formula  symmetry  system  theory  remark  result
Sr2SbVO6  Pm  -1% uniaxial strain along [100]  SevenNet-l3i5 (machine-learned potential)  -  V/N 16.2 Å³ per atom
strontium titanium niobium oxide Sr₂TiNbO₆  #123  -  DFT (r2SCAN)  -  V/N 12.6 Å³ per atom
cadmium mercury zinc sulfide CdHgZnS₃  #156  -  MACE-MPA-0 (machine-learned potential)  -  heat of formation -0.50 eV per atom
SnCdSeTe  R3m  -  PBE+D3(BJ)  -  mass density 5.571 g cm⁻³; mean nearest-neighbour distance 2.775 Å; lattice parameter along the a axis 4.340 Å; unit cell dimension c 24.00 Å; average distance from the Cd site to its 4 nearest neighbors 2.772 Å
Ge₂ZrSiO₆  #25  -  DFT (r2SCAN)  -  mass density 4.854 g cm⁻³; mean nearest-neighbour distance 1.850 Å; lattice parameter along the a axis 3.849 Å; b-axis length 7.172 Å; unit cell dimension c 4.468 Å; average distance from the Si site to its 5 nearest neighbors 1.787 Å
intermetallic FeGa₄  #229  -  DFT (PBE)  doubtful  heat of formation -0.12 eV per atom
SnGePb₁₂  #160  -  DFT (PBEsol)  -  heat of formation 0.30 eV per atom
lanthanum yttrium aluminum oxide LaYAl₂O₆  #44  -  MACE-MPA-0 (machine-learned potential)  -  V/N 10.8 Å³ per atom
cadmium nickel oxide CdNi₃O₄  #221  +1% uniaxial strain along [111]  DFT (PBEsol)  -  V/N 9.9 Å³ per atom
hafnium zirconium niobium oxide HfZr₂NbO₈  #25  -  PET-OMat-S (machine-learned potential)  -  wavenumber of the lowest-lying optical phonon at the Brillouin zone centre (negative if imaginary) 28.14 1/cm
orthorhombic tridymite (SiO2)  C2221  +1.5% biaxial strain in the (001) plane  MACE-MPA-0 (machine-learned potential)  -  strain energy 1.452 meV atom⁻¹; direction-averaged in-plane stress σip (positive for tension) 0.967 GPa
Zn₂SSe  #156  -  DFT (PBEsol)  -  lattice parameter along the a axis 3.886 Å; unit cell dimension c 19.08 Å; mass density 4.826 g cm⁻³; mean nearest-neighbour distance 2.358 Å; shortest S–X distance (X in the first shell) 2.317 Å; longest S bond length in the first coordination shell 2.358 Å
In₈As₅Sb₃  #8  -  DFT (PBE)  -  average distance from the In site to its 4 nearest neighbors 2.747 Å
GeS (germanium(II) sulfide)  -  two-dimensional (2D) nanosheet, +3% biaxial strain in its plane  rSCAN  doubtful: it relaxed to a cell whose proportions differ from the given one's by over 8%  strain energy 9.669 meV atom⁻¹; average in-plane stress (tensile positive) 1.286 N/m
intermetallic MgGd  #221  on the lattice of MgSc  DFT (PBEsol)  -  D(E) averaged from about 0.2 eV below to about 0.2 eV above EF 0.987 states/eV per atom; ⟨vF⟩ 3.160 10⁵ m/s; spin polarization near the Fermi level -17.28 %; Hill shear modulus 27.44 GPa; VRH-averaged elastic modulus E 72.90 GPa; elastic stiffness c11 79.70 GPa
indium gallium aluminum phosphide InGaAl₂P₄  #25  -  GW (G0W0 from PBE)  -  calculated minimum direct band gap 2.223 eV